Simulation summary

Task: estimate the r²SCAN+rVV10 result for a film of P4₂/mnm RuO₂(110) on Pmn2₁ Ag₃AsS₄(010) (remark: this method failed a lab check: work of separation).
Answer: interface separation energy 0.971 J/m2

Task: estimate the r²SCAN+rVV10 result for a film of Cmcm HfGe₂(010) on F4̄3m SiC(110) (remark: this method failed a lab check: work of separation).
Answer: interface separation energy 2.45 J/m2

Q: What does r²SCAN+rVV10 give for a film of Im3̄m Na(100) on Pnma Cr₃C₂(001), coincidence cell 3?
A: The interface separation energy is 1.27 J/m2, the d_min (film–substrate) is 2.70 Å and the contact potential across the interface is -2.14 eV.

Q: What does r²SCAN+rVV10 give for a film of C2/m TiO(201̄) on P4mm PbTiO₃(100) (remark: this method failed a lab check: work of separation)?
A: The interface separation energy is 2.23 J/m2.

Task: estimate the r²SCAN+rVV10 result for P-4m2 Si3Ge(112) [diamond structure (110)] on F-43m ZnTe(110).
Answer: interface separation energy 1.12 J/m2, d_min (film–substrate) 2.31 Å and interfacial dipole energy 0.821 eV

Q: What does r²SCAN+rVV10 give for a film of Cmcm Pd₃Te₂(110) on I4/mmm Cs₂HgO₂(101) (remark: this method failed a lab check: work of separation)?
A: The interface separation energy is 0.535 J/m2.

Task: estimate the r²SCAN+rVV10 result for Cr(110) on Nb2O5(111) (B-type pentoxide structure) (remark: this method failed a lab check: a work of adhesion's change between two substrates).
Answer: work of interfacial separation per unit area 2.05 J/m2, W_adh (upper limit 2 × metal surface energy) 2.05 J/m2 and equilibrium contact angle 110 deg

Task: estimate the r²SCAN+rVV10 result for a film of F4̄3m ZnSe(110) on Fddd RuAl₂(111), coincidence cell 3.
Answer: interface separation energy 1.31 J/m2, d_min (film–substrate) 2.35 Å and interfacial dipole energy 0.307 eV

Q: What does r²SCAN+rVV10 give for a film of P4₁2₁2 TeO₂(100) on Fddd RuAl₂(001)?
A: The interface separation energy is 1.11 J/m2, the d_min (film–substrate) is 1.92 Å and the interfacial dipole energy is -1.07 eV.

Task: estimate the r²SCAN+rVV10 result for a film of I222 Ag₂BaSnSe₄(001) on I4̄2d CuGaSe₂(101).
Answer: interface separation energy 0.508 J/m2, d_min (film–substrate) 2.41 Å and interfacial dipole energy -0.0627 eV

Q: What does r²SCAN+rVV10 give for a film of R3̄m KPrTe₂(101̄4) on P4₂/mnm SnO₂(100)?
A: The interface separation energy is 1.01 J/m2, the d_min (film–substrate) is 2.36 Å and the interfacial dipole energy is -1.33 eV.

Q: What does r²SCAN+rVV10 give for a film of P4₂/nmc HfO₂(001) on P6₃mc CdSe(101̄0)?
A: The interface separation energy is 0.498 J/m2, the d_min (film–substrate) is 2.29 Å and the interfacial dipole energy is 0.0815 eV.

Task: estimate the r²SCAN+rVV10 result for a film of P4̄m2 InGaP₂(100) [zincblende (110)] on Fm3̄m CaF₂(110).
Answer: interface separation energy 0.797 J/m2, d_min (film–substrate) 2.29 Å and interfacial dipole energy 2.15 eV

Q: What does r²SCAN+rVV10 give for a film of P3̄m1 BaMg₂Bi₂(0001) on Pmc2₁ ScAlN₂(010) [wurtzite (10-10)], coincidence cell 2?
A: The interface separation energy is 1.66 J/m2, the d_min (film–substrate) is 2.04 Å and the interfacial dipole energy is 1.29 eV.

Task: estimate the r²SCAN+rVV10 result for a film of Fd3̄m ScNi₂(111) on Pbam Ru₅Si₃(100).
Answer: interface separation energy 4.59 J/m2, d_min (film–substrate) 2.27 Å and contact potential across the interface -0.908 eV

Task: estimate the r²SCAN+rVV10 result for a film of Pm3̄m YMg(110) on Fd3̄m LaPt₂(110).
Answer: interface separation energy 2.94 J/m2, d_min (film–substrate) 2.60 Å and contact potential across the interface 0.219 eV

Q: What does r²SCAN+rVV10 give for Cmc21 K2Se3(110) on P-3m1 HfSe2(0001)?
A: The interface separation energy is 0.241 J/m2, the d_min (film–substrate) is 3.29 Å and the interfacial dipole energy is -0.807 eV.

Task: estimate the r²SCAN+rVV10 result for a film of I4₁/amd Sn(100) on P2₁2₁2₁ BaSiO₃(001) (remark: this method failed a lab check: work of separation).
Answer: interface separation energy 0.553 J/m2

Task: estimate the r²SCAN+rVV10 result for a film of Fm3̄m SrF₂(111) on I4/mcm BaTe₂(112), coincidence cell 2.
Answer: interface separation energy 0.402 J/m2, d_min (film–substrate) 2.62 Å and interfacial dipole energy -0.552 eV

Q: What does r²SCAN+rVV10 give for a film of I4₁/amd YSi₂(001) on C2/m NbSb₂(201̄)?
A: The interface separation energy is 1.19 J/m2, the d_min (film–substrate) is 2.55 Å and the contact potential across the interface is -0.194 eV.

Task: estimate the r²SCAN+rVV10 result for a film of F4̄3m SiC(100) on F4̄3m TiPtGe(100), coincidence cell 3.
Answer: interface separation energy 4.31 J/m2, d_min (film–substrate) 1.93 Å and interfacial dipole energy 2.10 eV

Task: estimate the r²SCAN+rVV10 result for Fm-3m Cu(110) on R-3 ZnSnF6(01-12), fit 2 (remark: this method failed a lab check: work of separation).
Answer: interface separation energy 0.502 J/m2

Task: estimate the r²SCAN+rVV10 result for a film of Fm3̄m Al(110) on I4/mcm Zr₂Si(211).
Answer: interface separation energy 2.85 J/m2, d_min (film–substrate) 2.47 Å and contact potential across the interface 0.137 eV

Q: What does r²SCAN+rVV10 give for a film of Fm3̄m PbS(111) on P3̄m1 BaMg₂Sb₂(0001)?
A: The interface separation energy is 0.506 J/m2, the d_min (film–substrate) is 2.54 Å and the interfacial dipole energy is -0.249 eV.

Q: What does r²SCAN+rVV10 give for a film of P4/nmm WO₃(001) on Pm3̄m K₃OI(100)?
A: The interface separation energy is 2.38 J/m2, the d_min (film–substrate) is 1.94 Å and the interfacial dipole energy is 3.77 eV.

Task: estimate the r²SCAN+rVV10 result for the W(110)–Si-terminated Ti₃SiC₂(0001) interface.
Answer: work of interfacial separation per unit area 4.77 J/m2, W_adh (upper limit 2 × metal surface energy) 4.77 J/m2, equilibrium contact angle 77.3 deg and film–substrate separation 2.04 Å

Task: estimate the r²SCAN+rVV10 result for a film of P6₃/mmc WS₂(0001) on P3̄m1 La₂O₂S(0001).
Answer: interface separation energy 0.384 J/m2, d_min (film–substrate) 3.01 Å and interfacial dipole energy 0.196 eV

Q: What does r²SCAN+rVV10 give for a film of Pnma PtGe(001) on I4/mcm Ir₃Si(001)?
A: The interface separation energy is 3.51 J/m2, the d_min (film–substrate) is 2.41 Å and the contact potential across the interface is -0.514 eV.

Q: What does r²SCAN+rVV10 give for a film of Fm3̄m Au(111) on C2/m MnPS₃(001) (remark: this method failed a lab check: work of separation)?
A: The interface separation energy is 0.478 J/m2.

Task: estimate the r²SCAN+rVV10 result for P6/mmm SrAg5(0001) on Pm-3m ThRh3(111).
Answer: interface separation energy 2.60 J/m2, d_min (film–substrate) 2.70 Å and contact potential across the interface 0.219 eV

Q: What does r²SCAN+rVV10 give for Fm-3m Au(110) on Pm-3m ThRh3(110), fit 3?
A: The interface separation energy is 3.61 J/m2, the d_min (film–substrate) is 2.74 Å and the contact potential across the interface is 0.739 eV.

Task: estimate the r²SCAN+rVV10 result for a film of P6₃/mmc Dy(101̄0) on Fm3̄m YP(100).
Answer: interface separation energy 1.65 J/m2, d_min (film–substrate) 2.68 Å and contact potential across the interface -0.537 eV